Calculated properties

| formula | case | theory | remark | center of the conduction-band Hf d level relative to the valence band edge [eV] | offset from the valence band maximum to the low-energy edge of the hafnium d resonance in the conduction band [eV] | E_top − E_VBM for the Hf d level in the conduction band [eV] | proportion of states occupied in the conduction-band Hf d level [%] | dopant (Hf) contribution to the Hf d level within the conduction band (CB) [%] |
|---|---|---|---|---|---|---|---|---|
| Zn2SnO4 (P4122) with Hf on 12.5% of the Zn sites (3.1×10²¹ cm⁻³) | periodic array of neutral dopants, site beside 6 O, at the undoped r2SCAN lattice, site symmetry 1, no spin-orbit coupling | HSE06 on r2SCAN geometries | not checked against measurements; another form is close in energy, and other methods may prefer it | 6.92 | 6.10 | 8.01 | 0.0 | 41 |